{"formula": "Pd2AgCu5", "sg": "I4/mmm", "xc": "r²SCAN", "lattice parameter a [Å]": 5.433, "c [Å]": 7.111}
{"formula": "NaNiSO4F", "sg": "C2/c", "case": "Li substituting for Na, 1 in 4", "xc": "r²SCAN", "remark": "not the ground state", "lattice parameter a [Å]": 6.566, "b lattice parameter [Å]": 8.422, "c [Å]": 7.080, "average distance from the dopant site to its 5 nearest neighbors [Å]": 2.263, "change in average atomic volume [%]": -1.428}
{"formula": "HfNi₂Si₂", "sg": "I4/mmm, tetragonal", "case": "Pd(Si), 10% Pd-doped", "xc": "r²SCAN", "lattice parameter a [Å]": 3.729, "c [Å]": 9.749, "average distance from the dopant site to its 5 nearest neighbors [Å]": 2.434, "change in average atomic volume [%]": 1.598}
{"formula": "ScZrGa₄", "sg": "Imm2, orthorhombic", "case": "(010) surface, film thickness 13.1 Å", "xc": "HSE12", "DOS near E_F (about ±0.2 eV) [states/eV per atom]": 0.363}
{"formula": "beta-nickel monoaluminide", "case": "vanadium dopant on an Al site, 1/16 substitution", "xc": "GGA-PBEsol", "substitutional energy [eV]": 1.36}
{"formula": "Cd₂ZnSeTe₂", "sg": "Cmc2₁, orthorhombic", "case": "(100) surface, film thickness 13.2 Å", "xc": "HSE", "surface energy [J/m^2]": 0.23}
{"formula": "CdIn₂GeAs₄", "sg": "I4̄2m, tetragonal", "xc": "MACE-MPA-0+D3(BJ) (machine-learned potential)", "remark": "without LO-TO splitting", "maximum zone-center phonon frequency (no LO-TO splitting) [cm^-1]": 244}
{"formula": "Mo4S5Se3", "sg": "P3m1", "case": "neutral Mo vacancy (site 4 of 4), 36-atom cell", "xc": "r²SCAN+D3(BJ)", "calculated E_LUMO − E_HOMO [eV]": 0.000}